tetragonal Pd<sub>8</sub>Ta (space group I4/mmm, No. 139); AM05; enthalpy of formation -0.34 eV per atom
tetragonal Au<sub>2</sub>Mg<sub>3</sub>Ni (space group P4/mmm, No. 123); LDA; enthalpy of formation -0.46 eV per atom
YPdAl5 (space group P4/mmm); PET-OMat-S (machine-learned potential); enthalpy of formation -0.52 eV per atom
tetragonal Al<sub>2</sub>LaO<sub>6</sub>Y (space group P4/mmm, No. 123); MACE-MPA-0 (machine-learned potential); enthalpy of formation -3.40 eV per atom
Mg2AgGaSeS3 (space group Cm); r²SCAN; enthalpy of formation -1.11 eV per atom
cubic Au<sub>3</sub>PS<sub>4</sub> (space group P-43m, No. 215); GAM; enthalpy of formation 0.07 eV per atom
monoclinic MnPd<sub>2</sub> (space group C2/m, No. 12); r²SCAN; enthalpy of formation -0.44 eV per atom
tetragonal SeTe<sub>4</sub>Zn<sub>5</sub> (space group I-4, No. 82); optPBE-vdW; enthalpy of formation -0.51 eV per atom
triclinic Hg<sub>2</sub>SSe<sub>2</sub>Te<sub>2</sub>Zn<sub>3</sub> (space group P1, No. 1), P1 ordering, 59% unlike pairs; r²SCAN (remark: doubtful: it includes the strain energy of another functional's geometry); enthalpy of formation -0.53 eV per atom
cubic Mg<sub>6</sub>W (space group Fm-3m, No. 225); r²SCAN; enthalpy of formation 0.36 eV per atom
monoclinic CdPbSe<sub>3</sub>Sn<sub>2</sub>Te (space group C2, No. 5); MACE-MPA-0 (machine-learned potential); enthalpy of formation -0.44 eV per atom
rhombohedral AgBr<sub>7</sub>In<sub>2</sub> (space group R-3m, No. 166); LAK (remark: doubtful: it includes the strain energy of another functional's geometry); enthalpy of formation -0.78 eV per atom
tetragonal CdN<sub>2</sub>Sn (space group I-42d, No. 122); MACE-MPA-0 (machine-learned potential); enthalpy of formation 0.21 eV per atom
monoclinic BaGeLi<sub>2</sub>S<sub>3</sub>Se (space group Cm, No. 8); PBEsol; enthalpy of formation -1.26 eV per atom
monoclinic Hg<sub>2</sub>MgMn<sub>2</sub>Te<sub>5</sub> (space group Cm, No. 8); r²SCAN; enthalpy of formation -0.51 eV per atom
rhombohedral Ag<sub>3</sub>CuSe<sub>2</sub> (space group R32, No. 155); vdW-DF3-opt1 (remark: doubtful: it includes the strain energy of another functional's geometry); enthalpy of formation 0.00 eV per atom